- Li2Sr3CaY2Mg10N12 [P3m1]: DD-RSH-CAM with spin-orbit coupling calculated bandgap 2.06 eV
- rhombohedral Sc<sub>2</sub>CO [R-3m]: r²SCAN D<sub>calc</sub> 4.08 g/cm³, decomposition energy (negative if stable) 18 meV per atom, DOS at E<sub>F</sub> 0.02 per eV per atom
- monoclinic Cu<sub>12</sub>Ni<sub>6</sub>O [P2<sub>1</sub>/m]: r²SCAN formation energy from the elements -0.02 eV/atom
- triclinic Tc<sub>2</sub>TlO<sub>8</sub> [P-1]: r2SCAN+rVV10 formation energy from the elements -1.35 eV/atom
- GeSi13C14 [P3]: r2SCAN+rVV10 formation energy from the elements -0.27 eV/atom
- Ba2ZnGe2OS6 [P-421m]: DD-r2SCANH with spin-orbit coupling calculated bandgap 4.13 eV
- monoclinic Nb<sub>7</sub>TiN<sub>12</sub> [Pm]: r2SCAN, Reuss's bound at 300 K bulk modulus in the Reuss approximation at T = 300 K from the r2SCAN meta-GGA 305.3 GPa
- Cs6Ta5Nb(O2)F34 [P1]: derived from HSE06, and from the study of self-trapping (r2SCAN+rVV10, with the carrier's self-interaction removed) calculated E<sub>g</sub> − STH level depth 1.11 eV
- orthorhombic NiNbSi(112) surface [Pnma], no spin: r²SCAN work function φ 4.59 eV
- monoclinic WVNa<sub>5</sub>Se<sub>8</sub>(010) surface [C2]: r2SCAN+rVV10 specific surface energy 0.23 J/m^2
- tetragonal Be<sub>3</sub>Cd<sub>5</sub>Mg<sub>2</sub>S<sub>10</sub> [I-4]: HSE formation energy from the elements -1.02 eV/atom
- chalcopyrite lithium indium telluride(101) surface [I-42d]: r²SCAN specific surface energy 0.36 J/m^2
- trigonal TaZnN<sub>2</sub> [P3m1]: r²SCAN formation energy from the elements -0.64 eV/atom
- tetragonal Ta<sub>4</sub>SeS [P4/nmm]: DFT-LDA modulus of rigidity 60 GPa, Young's modulus 152 GPa
- triclinic Zn<sub>3</sub>GeTe<sub>5</sub> [P1]: HSE calculated bandgap 1.35 eV
- tetragonal UThO<sub>4</sub> [P4/mmm]: r²SCAN maximum on-site magnetic moment 1.71 μB, μ_0M_s 0.00 T, ferromagnetic stabilization energy relative to the lowest competing magnetic order -10 meV per magnetic atom
- GdCu16Cd7InSn7Te24S8 [Cm]: r2SCAN+rVV10 atomic volume 27.4 Å^3/atom
- NaPr₂RuO₆ [P2₁/c]: r²SCAN (remark: 4f moments left out) maximum on-site magnetic moment 1.59 μB, μ_0M_s 0.00 T, ferromagnetic stabilization energy relative to the lowest competing magnetic order -10 meV per magnetic atom
- monoclinic Pd<sub>5</sub>S<sub>2</sub> [C2/c]: RPBE (remark: on (100)) double-layer capacitance (RPBE) 13.2 μF/cm², potential of zero charge (RPBE) 0.37 V
- trigonal TaSc<sub>2</sub>S<sub>6</sub>(0001) surface [P-31m]: r2SCAN+D4 specific surface energy 0.17 J/m^2
- cubic In<sub>2</sub>Pd [Im-3m], neutral point defect V<sub>Pd</sub>: r²SCAN change in net spin moment caused by a single vacancy 0.00 μB
- tetragonal Hg<sub>2</sub>Rh<sub>4</sub>Fe<sub>2</sub>MgH [I4/mmm], face: (0 0 1): r²SCAN contribution of {001} to the surface area of the equilibrium crystal shape (ECS) 65 %
- monoclinic CaSi<sub>4</sub>O<sub>9</sub> [P2<sub>1</sub>/c]: r²SCAN atomic volume 14.1 Å^3/atom
- MgHgTe2 [I-42d], neutral Hg vacancy: r2SCAN+rVV10 change in net spin moment caused by a single vacancy 0.00 μB